Calculated properties

| Formula | Symmetry | Case | Theory | Remark | Elastic Debye temperature [K] |
|---|---|---|---|---|---|
| BiNiO₃ (bismuth nickel oxide) | Imma | - | SevenNet-l3i5 (machine-learned potential) | doubtful: it relaxed to a cell whose proportions differ from the given one's by over 8% | 236.7 |
| Au4AgGa | Cmmm | - | DFT (PBEsol) | - | 157.8 |
| Rh₅Cu₃ | Cmmm | at the lattice parameters of Pt₅Cu₃ | DFT (PBEsol) | - | 349.2 |
| Mg₂GeS₄ | P-3m1 | - | r2SCAN meta-GGA | - | 385.2 |
| Ti₃N₂O | C2/m | - | r2SCAN meta-GGA | - | 833.6 |
| ordered Cs₀.₅Rb₀.₅BaP | P-4m2 | - | DFT (PBEsol) | - | 135.8 |
| Ta₂Re | I4/mmm | at the lattice parameters of Ta₂Cr | r2SCAN meta-GGA | - | 378.7 |
| TiTaFeCo | F-43m | - | DFT (PBEsol) | - | 364.1 |
| Pb₂AuO₂I | R-3m | - | DFT-LDA | - | 116.5 |
| V₂CrMn | P4/mmm | - | r2SCAN meta-GGA | - | 558.7 |
| ScGa | Pnma | at the lattice parameters of ScSi | r2SCAN meta-GGA | - | 417.9 |
| SrCu₂Se₂ | C2/c | - | DFT (PBEsol) | - | 200.7 |
| Ti10PdPt | C2/m | - | r2SCAN meta-GGA | - | 335.7 |
| BaCa₂Cd | Cmcm | - | r2SCAN meta-GGA | - | 144.5 |
| Be₃Zn₃SeTe₅ | P3m1 | - | DFT (PBEsol) | - | 273.4 |
| PbSbAsO₆ | P312 | at the lattice parameters of BaSbAsO₆ | r2SCAN meta-GGA | - | 347.6 |
| Mg3Sc2O6 | R3m | - | r2SCAN meta-GGA | - | 632.0 |
| NaAgI6 | P-1 | - | DFT (PBEsol) | - | 93.08 |
| TaAu | P4/mmm | - | r2SCAN meta-GGA | - | 272.8 |
| Ta₃SnC | Cmcm | - | DFT (PBEsol) | - | 291.1 |
| Cd₅OTe₄ | I-4m2 | - | r2SCAN meta-GGA | - | 160.2 |
| AlAsO₄ (aluminium arsenate) | C222₁ | at the lattice parameters of GaAsO₄ | r2SCAN meta-GGA | - | 373.2 |
| Sc₂InO | R-3m | - | HSE06 hybrid DFT | - | 476.5 |
| KTaSe₂ | P6₃/mmc | - | r2SCAN meta-GGA | - | 292.5 |
| CuAl₃P₂Se₂ | P-4m2 | - | PBEsol+U+SOC | - | 378.1 |
| CaPbSeS | P4mm | - | r2SCAN meta-GGA | - | 267.1 |
| CaSnS₂ | P4/mmm | - | r2SCAN meta-GGA | - | 340.9 |
| AgScS₂ | P3m1 | - | DFT (PBEsol) | - | 271.6 |
| LuZr₄In | Cmmm | - | DFT (PBEsol) | - | 227.2 |
| Ba₂SrBr₆ | P-62m | - | DFT (PBEsol) | - | 181.7 |
| MgYAg₂ | P4/mmm | - | DFT (PBEsol) | - | 235.7 |
| La4RhCu3 | Pmm2 | - | r2SCAN meta-GGA | - | 141.3 |